Calculations on SrHo₂O₄ (space group Pnma) with r2SCAN+rVV10 (remark: 4f moments left out) yield a net magnetic moment of 0.00 μB/atom.